Simulation summary

A (110) surface slab of Zr$_{2}$TiCu (around 11 Å in thickness) was studied in r²SCAN, where its work function Φ equals 3.92 eV.